[HSE06 ΔSCF on r²SCAN+rVV10 geometries] am-InGaZnO4 with a surface OH concentration of 6.9 per nm², C atom (in C6H16HfN2; bonded to 3 H and C; 0.6 Å below the adsorbate-free surface's top heavy atom) of the adsorbed product of the step O-H* + O-Hf(NEtMe)3* → (O)2Hf(NEtMe)2* + HNEtMe (earlier: Hf(NEtMe)4 binds at O-H and loses NEtMe as HNEtMe), surface coverage 0.86 nm⁻² (remark: its lab check passed, but had no case like this; one small patch, and a learned potential made the glass; the surface is metastable, as it has a lower form; the product may have lower forms): core-level C 1s binding energy (from the vacuum level of the adsorbate-free surface, calibrated to one measured line) = 289.67 eV
[r²SCAN+rVV10//rev-vdW-DF2] the reaction Al(CH3CH(CH2)CH3)3(g) + Ru(CO)5(g) → RuAl(s) + 3 CH3C(CH2)CH3(g) + 5 CO(g) + 3/2 H2(g) (remark: this method missed its lab check, putting depositions too far uphill): electronic reaction energy = 4.57 eV, reaction free energy with each gas at 1 bar (200 °C) = -1.22 eV, reaction free energy with each gas at 1 bar (300 °C) = -2.28 eV, reaction free energy with each gas at 1 bar (400 °C) = -3.33 eV
[rev-vdW-DF2] the reaction N2H4* → 2 NH2* on Mo(321) precovered with 2.4 (Cp) per nm², 1.67 nm² cell (remark: this method missed its lab check on clean surfaces' barriers; the layer rearranges into a lower form than its reference; the layer has a lower arrangement that the search missed): reverse activation barrier from the separately adsorbed products = 3.55 eV
[HSE06 hybrid DFT] Ta_Hf point defect close to the interface of amorphous HfO2 on amorphous InGaZn4O7, z = 0.8 Å into a-HfO2 (z = 0 at interface 1), bonding neighbors: 5 O (remark: one site in one model; shallow levels aren't counted; includes a wider rearrangement of the stack): stable charge across the gap of amorphous InGaZn4O7 = 1 e
[PBEsol on HSE06 geometries] zinc-blende GaAs (No. 216), Ga_As–N_As complex, charge 0, spin 1, about Cs symmetry, nucleus: As with 4 Ga at 2.45 to 2.47 Å, 4.02 Å from the atom with the most spin, mean of 2 alike, the higher in isotropic coupling's size of 2 such (remark: the ground state is unsure; the isotropic part lacks core polarization; in a test radical the isotropic part was over 25% off the all-electron value): isotropic ⁷⁵As hyperfine coupling a = 23.0 MHz, axial ⁷⁵As hyperfine coupling b (A∥ = a + 2b) = 8.36 MHz
[rev-vdW-DF2] sublimation Zn4(C5H9O)4(Et)4(s) → Zn4(C5H9O)4(Et)4(g) (C5H9O has SMILES [O-]CC1CCC1), molecular solid, space group: I41/a, formula units per primitive cell: 2 (remark: this method missed its lab check on differences between like compounds; probably too high, as the crystal has no thermal expansion or disorder): sublimation entropy at 298 K and 1 bar = 327 J/(mol K)
[r²SCAN on HSE06 geometries] rutile SnO2, Nb_Sn–Zn_Sn complex, charge +1, spin 1, about C1 symmetry, nucleus: Sn with 6 O at 2.02 to 2.21 Å, 3.69 Å from the atom with the most spin (remark: the isotropic part lacks core polarization): isotropic ¹¹⁹Sn hyperfine coupling a = 64.2 MHz, axial ¹¹⁹Sn hyperfine coupling b (A∥ = a + 2b) = 3.08 MHz
[ωB97X-D3(BJ)] prereaction complex for the ligand exchange Ta(CH3O)5(g) + Zn(C2H5)2(g) → Ta(C2H5)(CH3O)4(g) + Zn(C2H5)(CH3O)(g), spin-zero state: Ta-O distance (bond that the reaction breaks) = 1.91 Å, Ta-O Mayer bond order (bond that the reaction breaks) = 0.96, Zn-C distance (bond that the reaction breaks) = 1.98 Å, Zn-C Mayer bond order (bond that the reaction breaks) = 0.97, Ta-C distance (bond that the reaction forms) = 3.92 Å, Ta-C Mayer bond order (bond that the reaction forms) = 0.02
[r²SCAN+rVV10] β-Si3N4(0001) with 6.0 NH2 and 6.0 NH per nm², band of the bend of SiH bonded to two Cl and N (mixed with the bend of NH bonded to two Si; the higher in wavenumber of 2 such; one mode per cell) at the reacting site after the step N-H* + SiHCl3 → N-SiHCl2* + HCl, 1.5 nm² cell (remark: not checked against measurements; the product may have lower forms): infrared intensity (per cell, field normal to the surface) = 27 km/mol
[DD-r²SCAN] monoclinic HfO2, S_O–Ti_Hf complex, lowest formation energy configuration for each q (remark: not checked against measurements): relaxation volume (charge 0) = 11.6 Å³, slope of the formation energy with tensile biaxial strain in the (001) plane (charge 0) = -50 meV/%, slope of the formation energy with tensile strain under uniaxial stress along [100] (charge 0) = -37 meV/%
[HSE06 on r²SCAN geometries] amorphous Ga-Zn-O with Ga:Zn = 1:1, O atom (bonded to 1 Ga and 3 Zn at 1.87 to 2.14 Å), no defects, quench #3 (remark: such values missed their lab check; a learned potential made the glass): quadrupole coupling C_Q of ¹⁷O = 3.02 MHz
[HSE06 ΔSCF on r²SCAN+rVV10 geometries] α-cristobalite SiO2(101) slab with single (Q3) silanols at a coverage of 4.9 nm⁻², surface O atom (bonded to H and Si, and to B of the adsorbate; donating an H bond to O; 0.1 Å below the adsorbate-free surface's top heavy atom) beside intact adsorbed BI3, surface coverage 0.61 nm⁻² (remark: its lab check passed, but had no case like this): core-level O 1s binding energy (from the vacuum level of the adsorbate-free surface, calibrated to one measured line) = 540.28 eV, core-level O 1s binding-energy shift (relative to the substrate's own line) = 2.33 eV
[r2SCAN meta-GGA] CuAl2 (I4/mcm), C16 structure, in tension along [110], other stresses relaxed (remark: the structure may change to another form before the highest stress; past the first instability in r2SCAN): transverse strain (perpendicular to the load and to [001], at 27.5% tensile strain) = -11.1 %
[HSE06 ΔSCF on r²SCAN geometries] BN (No. 216), S_N–S_N complex, charge 0, atom: S with 4 B at 1.77 to 2.23 Å, part of the defect (remark: such values missed their lab check, which had only other elements): core-level S 2p binding-energy shift (relative to S on N's site at charge +1) = -2.11 eV
[transition-state theory on HSE06-D3(BJ)//r²SCAN+rVV10 with a ωB97M-V cluster correction] otherwise hydrogen-terminated Si(001)-2×1 surface, reaction Ga(CH3)2* + H* → GaCH3* + CH4(g) (elimination from an adsorbed fragment; the group's CH3 leaves with the other site's H, and its Ga atom bonds to that site) at the two atoms of one dimer (Si-Ga(CH3)2 and Si-H), periodic cell with a 2.36 nm² cross section (remark: not checked against measurements): log10 of the rate constant of crossing the barrier in s⁻¹ (400 °C) = -4.3, log10 of the rate constant of crossing the barrier in s⁻¹ (600 °C) = -0.4, log10 of the rate constant of crossing the barrier in s⁻¹ (800 °C) = 2.1, log10 of the rate constant of crossing the barrier in s⁻¹ (1000 °C) = 3.7
[vdW-DF2] InMe3 adsorbed on bare Ru(10-10), coverage 1.09 per nm², reacted: split into InCH3 (on Ru) and 2 × CH3 (on Ru), 2 In-C bonds opened (remark: the same calculation in r2SCAN+rVV10 missed its lab check): reactive adsorption energy from the gas (negative if exothermic) = -2.99 eV
[r²SCAN+rVV10] polar orthorhombic (Pca21) ZrO2 with Zn on 3.12% of the cation sites and compensating vacancies on 1.56% of the O sites, epitaxially strained to the (001) plane of the polar phase at 0% biaxial strain, in its own lowest-energy orientation, single Zr31ZnO63 SQS: mean Bader charge of Zn = 1.36 e, mean Bader charge of Zr = 2.69 e, mean Bader charge of O = -1.34 e
[HSE06 hybrid DFT] β-Ga2O3 (No. 12), Ca_Ga–V_Ga complex, on Ga bonded to 4 O at 1.84 Å on average and Ga bonded to 6 O at 2.00 Å on average, magnetization 1 μB per cell at charge -1 and 0 μB per cell at charge -2 (remark: one charge is never the lowest (negative U); the carrier changes its orbital on the way; the host also self-traps holes; such barriers missed their lab check, and real ones can be far lower): Marcus capture barrier (hole capture at charge -2) = 0.11 eV
[HSE06 hybrid DFT] alpha-Al2O3, Ca_Al–Hf_Al complex, charge -1, spin 1/2, about C3 symmetry, nucleus: Hf with 6 O at 2.06 to 2.13 Å, part of the defect and with the most spin: net spin on the atom (in its Voronoi cell) = 0.612 electrons, net s spin on the atom (in its PAW sphere) = 0.006 electrons, net p spin on the atom (in its PAW sphere) = 0.004 electrons, net d spin on the atom (in its PAW sphere) = 0.564 electrons
[rev-vdW-DF2] bilayer of GaSe-type Ga2SeTe (Te-Ga-Ga-Se from the bottom) on SnSe2 midway between AbC AccA and AbC BaaB stacking, site letters run upward, cations lowercase and anions uppercase, layers constrained to equal in-plane lattice constants (remark: not checked against measurements; rough, as the gap is nearly or fully closed): electrostatic potential step (vacuum above minus below) = 107.5 mV
[TASK] V_Si near the SiO2/Si0.75Ge0.25(110) interface (Si0.75Ge0.25 pseudomorphic to Si), in Si0.75Ge0.25, 8.7 Å from interface 1, bonded to 4 Si atoms (remark: one site in one model; one charge is only metastable; a nearby site is lower; a lower state of another sort isn't counted; not converged with the cell's size; the same calculation in HSE06 missed its lab check): transition level above valence band of Si0.75Ge0.25 (+2/+1) = -0.57 eV, transition level above valence band of Si0.75Ge0.25 (+1/0) = -0.40 eV
[DD-PBE0 on HSE06 geometries] wurtzite AlN (P63mc), Ti on Al's site next to Zr on Al's site, charge -1, spin 1/2, about Cs symmetry, nucleus: Ti with 4 N at 2.01 to 2.09 Å, part of the defect, 2.66 Å from the atom with the most spin (remark: the ground state is unsure): net spin on the atom (in its Voronoi cell) = 0.111 electrons
[DD-PBE0 on HSE06 geometries] C (Fd-3m), Mg on C's site next to a vacancy of C, charge -1, spin 3/2, about C2h symmetry (remark: the ground state is unsure): net spin on all the C atoms = 2.89 electrons, net spin on all the Mg atoms = 0.12 electrons
[r2SCAN meta-GGA] ZrHfO4 (No. 4), Ag_Zr, ordered phase of the alloy (remark: the spin is unsure): unpaired electrons (charge +1) = 0.0, unpaired electrons (charge 0) = 1, unpaired electrons (charge -1) = 0.0, unpaired electrons (charge -2) = 1, unpaired electrons (charge -3) = 0.0, local moment on the Ag atom (charge 0, in its PAW sphere) = 0.20 μB
[r2SCAN meta-GGA] As-substituted Si3Ge (P-4m2, 0.521% of Si atoms replaced, dopant density 1.9×10²⁰ cm⁻³), chemically ordered alloy, neutral supercell dopants, site coordinated by 2 Si + 2 Ge, host r2SCAN lattice constants, mm2 site symmetry, SOC neglected (remark: not checked against measurements; another form is close in energy, and other methods may prefer it; the sampled k-points may miss some valleys): Fermi level above the conduction band edge (undoped host with as many electrons in jellium) = 0.225 eV
[GGA-PBEsol] Hf at the Ir Σ11 (113) symmetric tilt GB with [1-10] tilt axis (fcc), solute concentration at the boundary of 1 atom/0.86 nm² (remark: only its sign in r2SCAN was checked against measurements): Rice-Wang change in the work of separation per solute atom (negative if embrittling) (solute left where the cleavage finds it) = -0.12 eV
[GGA-PBEsol] monoclinic (P21/c) Hf0.5Zr0.5O2 with Mg on 6.25% of the cation sites and W on 6.25% of the cation sites, stress-free, one quasi-random Hf14Zr14Mg2W2O64 cell (remark: not checked against measurements): energy relative to the polar Pca21 phase = -49.9 meV per formula unit
[ωB97M-V/SMD//B3LYP-D4 with no outer waters] aqueous conversion of [Ba(C3H2O4)(H2O)8] (tricapped trigonal prismatic, singlet, ligand bound by 1 carboxyl O) to [Ba(C3H2O4)(H2O)7] (dodecahedral, singlet, ligand bound by 1 carboxyl O), balanced by liquid water; ligand, in any protonation state: malonate (remark: not checked against measurements): standard Gibbs energy change at 25 °C = -16.9 kJ/mol
[ωB97M-V/SMD//B3LYP-D4] Si–O bond cleavage in Si(OH)2F-OSi(OH)3 (a cluster model of SiO2) by F⁻ in aqueous solution, 1 M etchant, 4 more waters treated explicitly, associative channel (remark: this method missed its lab check): Gibbs energy barrier at 25 °C (largest rise from the reactants or any minimum reached first) = 62.2 kJ/mol, log10 of the Eyring rate per bond in s⁻¹ (25 °C, 1 mol/L of etchant) = 1.9, log10 of the second-order Eyring rate constant per bond in L mol⁻¹ s⁻¹ (25 °C, dilute limit) = 4.6
[r2SCAN meta-GGA] HfSiO4 (No. 141), B_Si–Ti_Hf complex, defect charge of -1 (remark: such values missed their lab check): initial-state O 1s binding-energy shift from the perfect crystal (mean over 2 atoms 1.2 Å from the defect's centre) = -0.28 eV, initial-state O 1s binding-energy shift from the perfect crystal (mean over 2 atoms 2.4 Å from the defect's centre) = -0.18 eV, initial-state O 1s binding-energy shift from the perfect crystal (mean over 2 atoms 2.6 Å from the defect's centre) = -0.73 eV, initial-state O 1s binding-energy shift from the perfect crystal (mean over 2 atoms 2.8 Å from the defect's centre) = -0.12 eV, initial-state O 1s binding-energy shift from the perfect crystal (mean over 2 atoms 3.9 Å from the defect's centre) = -0.83 eV, initial-state O 1s binding-energy shift from the perfect crystal (mean over 2 atoms 4.4 Å from the defect's centre) = -0.28 eV
[HSE06 on r²SCAN geometries] amorphous In-Zn-O with In:Zn = 1:5, Zn atom (bonded to 4 O; 3.82 Å from the defect) at an O vacancy (charge 0; the missing O was bonded to 4 Zn; nearest metals Zn at 1.7 Å, Zn at 1.8 Å, Zn at 1.9 Å, Zn at 2.1 Å and Zn at 3.2 Å) (remark: such values missed their lab check; a learned potential made the glass; it may ionize in a larger cell): quadrupole coupling C_Q of ⁶⁷Zn = 25.5 MHz
[HSE06 on r²SCAN geometries] amorphous Ga-Zn-O with Ga:Zn = 1:2, O atom (bonded to 1 Ga and 3 Zn at 1.88 to 2.09 Å), no defects, quench #3 (remark: such values missed their lab check; a learned potential made the glass): quadrupole coupling C_Q of ¹⁷O = -2.69 MHz